Computed values

- out-diffusion of oxygen at the (111) face of copper, O adlayer at 5.9 at./nm² (3 at./cell), only the most weakly held atom starting below the surface, from its energetically preferred site within a depth of 2.15 Å to its preferred surface site: rev-vdW-DF2 (remark: not checked against measurements; a host atom moved far off its site; only for the fall into a nearer minimum, so the whole way out may be far slower; rough, as the saddle is mainly a motion of other atoms; the saddle leads to a state with another adatom moved) rate prefactor (300 °C) 5.2e+12 s⁻¹
- gaseous hfac, name: the neutral radical of the hexafluoroacetylacetonato ligand: ωB97M-V//ωB97X-D3(BJ) (remark: not checked against measurements; the ion is at best metastable) adiabatic ionization energy (the cation is rearranged) 9.98 eV
- amorphous SiO₂ (densified), reaction Si-O + H2O → Si-OH + H-O of one molecule with one Si-O bond, at the saddle point for breaking a typical 1.61 Å bond between the Si under attack (4 O neighbors) and the leaving O (2 Si neighbors, bond angle 143°): r2SCAN+rVV10 (remark: the glass is a bond-switching model) imaginary wavenumber with the rest of the glass held still 315 cm-1, distance from the attacked Si to the leaving O 1.87 Å, distance from the attacked Si to the molecule's O 1.79 Å, distance from the molecule's O to the transferred H 1.39 Å, distance from the leaving O to the transferred H 1.08 Å
- Ni–CH₃N(CH₃)CH₂C(CH₃)O bond cleavage in adsorbed Ni(CH₃N(CH₃)CH₂C(CH₃)O) on Ni(111), with both fragments staying adsorbed: optB88-vdW//rev-vdW-DF2 (remark: this method puts whole depositions too far uphill) reaction energy (each species adsorbed separately) 0.40 eV
- iPrOH adsorbed on hydroxylated rutile SnO2(110), with 4.7 terminal OH and 4.7 bridging OH per nm², molecular adsorption, coverage 0.78 nm⁻²: r2SCAN+rVV10 net Bader charge on the adsorbate 0.01 e, vacuum level shift on adsorption 0.09 eV
- Cu substituting for Pd in freestanding pentagonal-structured monolayer PdSe₂: r2SCAN+rVV10 (remark: a lower bound, as the guest's own compounds aren't counted; not checked against measurements) formation energy when neutral (Se-rich, with Cu from fcc Cu) 0.43 eV, formation energy when neutral (Pd-rich, with Cu from fcc Cu) 0.94 eV
- rutile TiO2 with 2 La for Ti and 1 O vacancy in 8 formula units, lowest arrangement found, (110) film at +2% biaxial strain, space group P1, the ideal rutile cell's axes a ≤ b: DFT-LDA (remark: not checked against measurements; the rutile cell is partly reconstructed; for one orientation of the dopants; undoped rutile TiO2 comes out much too soft; includes local shifts around the defects) mean polar displacement of Ti along a 0.027 Å, mean polar displacement of Ti along b 0.020 Å, mean polar displacement of Ti along c 0.063 Å, ionic polarization from formal charges 10.2 μC/cm²
- Cl_O defect in a-Ga-Zn-O (Ga/Zn = 1/5), site: O, original coordination: 4 Zn (1.90, 1.95, 1.99, 2.06 Å): HSE06 (relaxed in HSE06) (remark: a learned potential made the glass; not checked against measurements; one site in one model; includes a lasting rearrangement of the glass) transition level below conduction band (+1/-1) -0.52 eV
- clean (111) surface of rhodium, C atom (in C4H13NSi2; bonded to 3 H and Si; one of 4 alike) of reacted SiMe3(NHSiMe3) (split into C4H13NSi2 (on Rh) and 2 × CH3 (on Rh)), 1.01 nm⁻² coverage: PBEsol ΔSCF on r2SCAN+rVV10 geometries (remark: its lab check passed, but had no case like this; other products may be lower; the hole is probably overscreened in this small cell) core-level C 1s binding energy (from the Fermi level, calibrated to one measured line) 284.20 eV
- one Al atom on free-standing monolayer 1H-MoSe2 with a vacancy of one Mo and all its six Se neighbours: r2SCAN+rVV10 (remark: this method missed its lab check; the empty opening is metastable) binding energy (at its deepest site, against the free atom, positive if bound) 6.17 eV, energy relative to bulk Al (at its deepest site) -2.44 eV, energy relative to an adatom on the pristine sheet (at its deepest site) -4.81 eV
- gas-phase dissociation SiBr(NMe2)⁺ → SiBr + NMe2⁺: ωB97M-V//ωB97X-D3(BJ) (remark: not checked against measurements; a ground state's spin is unsure; the ion is taken intact, though it has a lower isomer) dissociation energy at 0 K 4.33 eV
- HCl* + O* → OH* + Cl* on an Co/Si-terminated CoSi₂(110) slab: rev-vdW-DF2 Cl-H distance in the transition state (breaking bond) 1.44 Å, H-O distance in the transition state (forming bond) 1.43 Å, magnitude of the transition state's imaginary frequency (rigid slab) 219 cm-1, net Bader charge on the adsorbate in the transition state -1.54 e, zero-point correction to the forward barrier -0.03 eV
- β-Si3N4(0001) with 6.0 Cl and 6.0 NH per nm², reaction Mo(CO)6 → Mo(CO)5* + CO, 1.50 nm² cell, gas at 10 Pa: transition-state theory on HSE06-D3(BJ)//r2SCAN+rVV10 (remark: r2SCAN+rVV10 missed its lab check on sticking probabilities) Arrhenius activation energy of the reaction from the adsorbed state (250 °C) 1.51 eV, log10 of the rate constant of the reaction from the adsorbed state in s⁻¹ (250 °C) -1.1, log10 of the reverse rate constant in s⁻¹ (250 °C) 7.8, log10 of the reaction probability per collision (250 °C) -14.3
- SiH₂I₂ adsorbed on bare TiSi₂(001), Strukturbericht type C54, molecular adsorption, coverage 0.64 nm⁻²: r2SCAN+rVV10 (remark: the thin slab distorts; the surface is metastable, as it has a lower form; at best metastable, as a reacted form is lower in r2SCAN+rVV10) net Bader charge on the adsorbate -0.15 e, work function change on adsorption -0.40 eV
- cubic nickel disilicide (NiSi₂) [Fm3̄m], free-standing (111) nanofilm (thickness 4.97 nm), slab of 48 atomic planes cleaved to leave Si 0.78 Å above the underlying Ni plane on each face, conduction along [101̄] at 300 K: RPBE on rescaled r2SCAN geometries (remark: not checked against measurements) ballistic conductance per width 32.7 G₀/nm, ballistic conductance per cross-sectional area 0.501 ×10¹⁵ S/m², ratio to the bulk's ballistic conductance per area 0.841, ratio to the bulk's conductivity (at the same constant relaxation time) 0.661
- gaseous As2⁺, doublet, cation of: diarsenic: ωB97X-D3(BJ) As-As distance 2.154 Å